GGA-PBEsol predicts that Si diffusion along the Σ17 (530)[001] symmetric tilt grain boundary in bcc W (remark: the same calculation in r2SCAN missed its lab check) has a migration barrier of the pair of substitutional Si and a vacancy on W sites (along [3-50]) of 2.03 eV, a migration barrier of the Si interstitial or interstitialcy (along [001]) of 2.03 eV and a migration barrier of the Si interstitial or interstitialcy (along [3-50]) of 3.17 eV.
rev-vdW-DF2 gives the band of the bend of OH bonded to Al and In (the higher in wavenumber of 2 such; one mode per cell) at the reacting site before the step O-AlCl2* + H2O → O-AlCl(OH)* + HCl (earlier: AlCl3 monomer binds at O-H and loses Cl as HCl) on a-InGaZnO<sub>4</sub> terminated by OH at an areal density of 6.9 nm⁻² (cell area 1.2 nm²) (remark: not checked against measurements; one small patch, and a learned potential made the glass) an infrared intensity (per cell, field normal to the surface) of 6.1 km/mol.